Crystal & Symmetry & Theory & Remark & Result \\
\hline
ordered PbS$_{0.8}$Se$_{0.2}$ & I4/mmm, no. 139 & r²SCAN+rVV10 & - & hole effective mass m$_{h}$* harmonically averaged over directions 0.140 m0 \\
ordered CsSnP$_{0.5}$Sb$_{0.5}$ & P3m1, no. 156 & SOGGA11 & - & hole effective mass m$_{h}$* harmonically averaged over directions 0.205 m0; Voigt–Reuss–Hill shear modulus 10.54 GPa; Young's modulus (Voigt–Reuss–Hill average) 25.82 GPa; elastic stiffness c11 31.19 GPa; elastic stiffness c12 8.99 GPa \\
K$_{3}$Ta$_{2}$NbO$_{9}$ & P$\bar{3}$m1, no. 164 & PBEsol & doubtful & hole effective mass m$_{h}$* harmonically averaged over directions 1.454 m0 \\
Zn5S4Te & I-4 & AM05 & - & hole effective mass m$_{h}$* harmonically averaged over directions 0.360 m0 \\